β-Al0.25In0.25Ga1.5O3/β-Ga1.75In0.25O3, (−201) orientation, at the in-plane lattice constant of β-Ga1.75In0.25O3 was studied in a dielectric-dependent hybrid with spin–orbit coupling, where its electron barrier from the first layer into the second equals -0.145 eV, its computed first layer's gap equals 4.881 eV and its computed second layer's gap equals 4.757 eV.
an ErSi/InAlP2(001) stack was studied in r²SCAN with HSE06 band edges (remark: this method failed a lab check: a barrier's change between two contacts on one III–V crystal; this method failed a lab check: a barrier's change between two nitrides or other such compounds on Si or Ge; 4f levels left out), where its electron barrier equals 0.68 eV and its hole barrier equals 1.56 eV.
I4/m Ba2CaWO6(110) on Pm-3m PbTiO3(100) was studied in r²SCAN+rVV10 with HSE06 band edges, where its valence offset (film less substrate) equals -0.95 eV and its conduction offset (film less substrate) equals 0.59 eV.
a Hf(0001) coating on CaF2(111) was studied in r²SCAN+rVV10 with HSE06 band edges, where its electron barrier equals 2.79 eV.